{"compound": "C10H17O2PS", "space_group": "C2", "method": "r²SCAN+rVV10", "energy separation between the two highest valence bands [eV]": 0.00}
{"compound": "C₇H₆N₄Zn", "space_group": "#15", "method": "r²SCAN+rVV10", "mh* (DOS) [m_e]": 8.9, "effective density of states in the valence band at room temperature [per cm³]": 6.7e+20, "energy separation between the two highest valence bands [eV]": 0.08}
{"compound": "GaMg₃Ca₄", "space_group": "#123", "method": "r²SCAN", "intraband plasma frequency [eV]": 4.80, "root-mean-square Fermi velocity [×10⁵ m/s]": 6.41, "ρ·λ [×10⁻¹⁶ Ω m²]": 14.7, "lowest plasma frequency ωp [eV]": 4.47, "maximum Drude plasma frequency [eV]": 4.96, "product of bulk resistivity and mean free path (ρ0λ) along the optimal axis [×10⁻¹⁶ Ω m²]": 13.8}
{"compound": "AlAuTe₂", "space_group": "#2", "method": "r²SCAN+rVV10", "enthalpy of formation [eV atom⁻¹]": -0.28}
{"compound": "Pd₂TmSi", "space_group": "#62", "method": "r²SCAN", "palladium electric field gradient (Vzz) [×10²¹ V/m²]": -6.02, "ηQ(Pd)": 0.62, "absolute value of eQV_zz/h at the palladium nucleus [MHz]": 96.0, "position of the highest-frequency peak in the palladium NQR spectrum [MHz]": 27.1, "silicon electric field gradient (Vzz) [×10²¹ V/m²]": 1.91, "ηQ(Si)": 0.61}
{"compound": "TaInTl₂Cl₈", "space_group": "#10", "method": "r²SCAN+rVV10 shifted to the HSE06 gap", "n (E ∥ b, λ = 589 nm)": 0.84, "refractive index at 589 nm for light polarized at 17° to a": 2.07, "RI at 589 nm (13° from the c axis)": 2.20}
{"compound": "WTmSr₂O₆", "space_group": "#12", "method": "r²SCAN+U", "remark": "4f levels left out", "energy above the hull (EAH) [meV per atom]": 3, "density [g/cm^3]": 7.55, "total magnetic moment μ_tot excluding 4f electrons [μB per formula unit]": 0.00}
{"compound": "C7H4AsF7N4S3", "space_group": "P-1", "method": "r²SCAN+rVV10", "arsenic electric field gradient (Vzz) [×10²¹ V/m²]": 0.99, "ηQ(As)": 0.96, "absolute value of eQV_zz/h at the arsenic nucleus [MHz]": 7.42, "position of the highest-frequency peak in the arsenic NQR spectrum [MHz]": 4.24}
{"compound": "GdCmZr₂O₇", "space_group": "#74", "method": "r²SCAN", "Bader volume averaged over Gd sites [Å³]": 14.7, "average Bader volume of Cm [Å³]": 17.0, "Bader volume averaged over Zr sites [Å³]": 10.1, "Bader volume averaged over O sites [Å³]": 14.0}
{"compound": "Sr2Ni4AlGe3", "space_group": "P-4m2", "method": "r²SCAN", "enthalpy of formation [eV atom⁻¹]": -0.47}
{"compound": "Cs2AgLaBr6", "space_group": "Fm-3m", "method": "r²SCAN+rVV10", "position of the highest-frequency peak in the bromine NQR spectrum [MHz]": 34.3}
{"compound": "C₁₅H₁₀N₄O₂", "space_group": "#2", "method": "r²SCAN+rVV10", "energy above the hull (EAH) [meV per atom]": 234, "E_coh [eV atom⁻¹]": 5.38, "density [g/cm^3]": 1.61}
{"compound": "CuLaPO", "space_group": "#129", "method": "r²SCAN", "atomic volume [Å³ per atom]": 17.1}
{"compound": "Ga₇Ag₃", "space_group": "#12", "method": "r²SCAN", "imaginary dielectric function ε2 (interband only) at 3 eV": 8.7, "imaginary dielectric function ε2 (interband only) at 5 eV": 3.1}
{"compound": "Au₆YCa", "space_group": "#12", "method": "r²SCAN", "small-sphere absorption in water over the 400–700 nm range [μm²/μm³]": 33, "small-sphere absorption in water over the 700–1350 nm range [μm²/μm³]": 3.3}
{"compound": "Ga₂RhMgSc₄", "space_group": "#166", "method": "r²SCAN", "unscreened Drude plasma energy [eV]": 3.36, "lowest bare plasma energy over all polarisations [eV]": 3.29, "energy of the lowest plasmon mode [eV]": 13.40, "solar absorptance of an opaque sample [%]": 46, "fraction of daylight transmitted by a 10-nm-thick film [%]": 25, "width of the hyperbolic region [eV]": 0.00}